Calculated properties

Compound  Theory  Remark  Computed gap with tail states [eV]
amorphous Si₀.₆₉Sr₀.₃₁O₀.₉₃N₀.₅  HSE06  a learned potential made the glass  4.236
amorphous Si₀.₆₃Mg₀.₃₇O₁.₁₇N₀.₃₁  HSE06  a learned potential made the glass  4.396
amorphous (SiO₂)₀.₉₅(SrO)₀.₀₅  HSE06  a learned potential made the glass  5.763
amorphous Mg₀.₆₄Si₀.₃₆O₁.₂N₀.₁  HSE06  a learned potential made the glass  4.427
amorphous La59Al22Si19 oxide  HSE06  a learned potential made the glass  5.307
amorphous (Y₂O₃)₀.₂₀₆(SiO₂)₀.₃₆₁(MgO)₀.₃₄₈(Al₂O₃)₀.₀₈₄  HSE06  a learned potential made the glass  5.522
amorphous (SiO₂)₀.₈₇₆(Sc₂O₃)₀.₁₂₄  r2SCAN  a learned potential made the glass  4.426
amorphous (Al₂O₃)₀.₂₅₈(SiO₂)₀.₄₁₅(MgO)₀.₃₂₇  HSE06  a learned potential made the glass  5.184